Calculated properties

reaction HCOOH* → HCO* + OH* on Ru(10-15) precovered with 1.2 dmpd per nm², 1.69 nm² cell, dmpd: 2,4-dimethylpentadienyl by optB88-vdW//rev-vdW-DF2 (remark: not checked against measurements) → reaction energy (each species adsorbed separately) -0.92 eV
surface reaction CH2C(O)O_ads → CHC(O)O_ads + H_ads on single-crystal Pt(111) by optB88-vdW//rev-vdW-DF2 (remark: not checked against measurements) → reaction energy (each species adsorbed separately) 0.04 eV
elementary step H2O* → OH* + H* on (CH3)3CN-covered Mo(110) with 2.9 preadsorbed (CH3)3CN per nm², 1.75 nm² cell by rev-vdW-DF2 (remark: not checked against measurements) → reaction energy (each species adsorbed separately) -1.59 eV
dissociation of cyclo[CH(SiI)CHCHCHCH]* into cyclopentadienyl* and SiI* on the Si-terminated (021) surface of ZrSi2 (axes c < a < b) by optB88-vdW//rev-vdW-DF2 (remark: not checked against measurements) → reaction energy (each species adsorbed separately) -0.53 eV
amorphous GeSe network, reaction Ge-Se + HCl → Ge-Cl + H-Se of one molecule with one Ge-Se bond, at one 2.4 Å bond picked as typical, with the attacked Ge bonded to 4 Se, and the leaving Se to 2 Ge at an angle of 98° to the bond by r²SCAN+rVV10 (remark: this method missed its lab check on reaction energies; a learned potential made the glass) → reaction energy (from the free gas and the empty glass, negative if favourable) 0.81 eV
decomposition of adsorbed Hf(NH)Cl2 to adsorbed HfCl2 and adsorbed NH on Hf/N-terminated HfN(100) by optB88-vdW//rev-vdW-DF2 (remark: this method puts whole depositions too far uphill) → reaction energy (each species adsorbed separately) 1.32 eV
clean (0001) face of beta-Si3N4, etch step *Si + *NH2 + HBr(g) → *Si-Br + NH3(g) (HBr turning NH2 into NH3; once the site has reacted with 2 HBr), 1.50 nm² cell by rev-vdW-DF2//r²SCAN+rVV10 (remark: not checked against measurements; a ligand bridges two atoms, which the equation doesn't show; the surface is metastable, as it has a lower form) → reaction energy (from the separated reactants to the separated products) -0.27 eV
Si(CH3)3(OH)* → Si(CH3)2(OH)* + CH3* on W(110) by optB88-vdW//rev-vdW-DF2 (remark: not checked against measurements) → reaction energy (each species adsorbed separately) -0.78 eV